Computed values

Ta2B(001) on top of LaYO3(100)
functional: r2SCAN+rVV10
remark: this method failed a lab check: work of separation
work of separation: 2.04 J/m²

NiSb2(101) on top of hexagonal CdS(10-10)
functional: r2SCAN+rVV10
remark: this method failed a lab check: work of separation
work of separation: 0.625 J/m²

Cu2O(111) on top of SrS(100)
functional: r2SCAN+rVV10
work of separation: 1.14 J/m²
shortest distance across: 2.21 Å
interface dipole: 1.53 eV

Cu(100) on top of CaS(100)
functional: r2SCAN+rVV10
remark: this method failed a lab check: work of separation
work of separation: 0.973 J/m²

F-43m GaN(110) on F-43m ZnTe(110)
functional: r2SCAN+rVV10
work of separation: 0.982 J/m²
shortest distance across: 2.02 Å
interface dipole: 0.00980 eV

I-42d AgAlTe2(110) on P4mm BaTiO3(210)
functional: r2SCAN+rVV10
work of separation: 1.04 J/m²
shortest distance across: 1.75 Å
interface dipole: 1.77 eV

Hf(10-11) on top of Cu6Sn5(110)
functional: r2SCAN+rVV10
work of separation: 3.11 J/m²
shortest distance across: 2.57 Å
contact potential: -0.344 eV

monoclinic HfZrO4(001) [ferroelectric hafnia (100)] on top of HfSe3(001)
functional: r2SCAN+rVV10
work of separation: 0.378 J/m²
shortest distance across: 3.12 Å
interface dipole: 0.546 eV

Sb2Te3(0001) on top of CaZnF4(001)
functional: r2SCAN+rVV10
work of separation: 0.263 J/m²
shortest distance across: 3.15 Å
interface dipole: -0.0842 eV

CdZnTe2(100) [zincblende (110)] on top of FeSi(100), lattice match 4
functional: r2SCAN+rVV10
work of separation: 1.15 J/m²
shortest distance across: 2.43 Å
interface dipole: 0.127 eV

In(110) on top of PrH2(110), lattice match 4
functional: r2SCAN+rVV10
work of separation: 1.28 J/m²
shortest distance across: 2.81 Å
contact potential: 2.18 eV

AlInAs2(001) [zincblende (100)] on top of CsF(100)
functional: r2SCAN+rVV10
work of separation: 0.538 J/m²
shortest distance across: 2.23 Å
interface dipole: 2.55 eV

ZnCN2(110) on top of GaSe(0001) [P63/mmc]
functional: r2SCAN+rVV10
work of separation: 0.265 J/m²
shortest distance across: 3.17 Å
interface dipole: 0.276 eV

BaZrO3(100) on top of SrTiO3(100)
functional: r2SCAN+rVV10
work of separation: 1.73 J/m²
shortest distance across: 1.93 Å
interface dipole: -0.979 eV

Tl(0001) on TiAl-ended Ti3AlN(111) (antiperovskite structure)
functional: r2SCAN+rVV10
work of separation: 2.01 J/m²
work of adhesion (at most twice the metal's surface energy): 0.938 J/m²
contact angle: 0 degrees
spacing: 2.42 Å

NbPd3(112) on top of TiAl3(112)
functional: r2SCAN+rVV10
work of separation: 4.22 J/m²
shortest distance across: 2.46 Å
contact potential: 0.697 eV